formula & space group & system & functional & remark & result \\
\hline
Cu₂CdSiSe₄ & #121 & - & hybrid DFT (HSE06) & - & theoretical minimum direct energy gap 1.52 eV; bandgap calculated with spin–orbit coupling (SOC) 1.44 eV \\
Ba₃Sr₄O₇ & #166 & - & r2SCAN+rVV10 & - & D_calc 5.57 g/cm³; E_compound − E_competing phases 22 meV atom⁻¹; crystal binding energy relative to isolated atoms 5.39 eV atom⁻¹ \\
Mg₉Sn₅ & #176 & - & hybrid DFT (HSE06) & - & theoretical energy gap 0.00 eV \\
Hf₆C₅ & #12 & - & DFT (r2SCAN) & - & D_calc 12.51 g/cm³; E_compound − E_competing phases -14 meV atom⁻¹; crystal binding energy relative to isolated atoms 7.97 eV atom⁻¹; D(EF) 0.21 per eV per atom \\
Y₃GaN & #221 & (100) facet & DFT (r2SCAN) & on the Y2N side of (100), with the saddle 0.07 eV below the gas & activation barrier Ea for dissociative adsorption of H₂(g) calculated with the r2SCAN functional 0 eV \\
CaLaPt & #62 & neutral missing La atom (v_La) & DFT (r2SCAN) & - & change in net spin moment caused by a single vacancy 0.00 Bohr magnetons \\
Sc₂WRu₃ & #65 & - & DFT (r2SCAN) & - & bulk elastic modulus 194 GPa \\
HfWRe & #74 & (013) facet & DFT (r2SCAN) & - & vacuum work function 4.14 eV \\
Th₂Ge & #140 & (110) facet & DFT (r2SCAN) & on the second side of (110), next to Th & dissociative chemisorption energy of H₂O with fragments on neighbouring sites at the r²SCAN level -2.49 eV \\
GaOF & P41212 & - & hybrid DFT (HSE06) & - & theoretical minimum direct energy gap 5.12 eV; bandgap calculated with spin–orbit coupling (SOC) 5.12 eV; D_calc 5.07 g/cm³; E_compound − E_competing phases 9 meV atom⁻¹ \\
IrCuGe₂₄Si₃₂P₆ & #1 & - & hybrid DFT (HSE06) & - & theoretical energy gap 0.28 eV \\
Sc₄N₂S₃ & #12 & - & G0W0@r2SCAN & - & theoretical direct bandgap Eg,dir (G0W0 with SOC) 2.77 eV; theoretical G₀W₀+SOC gap difference Eg(direct) − Eg(fundamental) 0.02 eV \\